Computed values

Si<sub>2</sub>WZr(010) surface [Pmc2<sub>1</sub>] (10.0 Å thick) was studied in SevenNet-0 (machine-learned potential), where its E<sub>surf</sub> equals 2.14 J/m^2.